GaInPd9Ta (I4/mmm) by BEEF-vdW (remark: doubtful: it includes the strain energy of another functional's geometry) => energy of mixing from TaPd9Ga2 and TaPd9In2 in the I4/mmm structure 2.824 meV/atom
GaIn3Pd18Ta2 (I4/mmm) by HSE03 (remark: doubtful: it includes the strain energy of another functional's geometry) => energy of mixing from TaPd9Ga2 and TaPd9In2 in the I4/mmm structure 5.461 meV/atom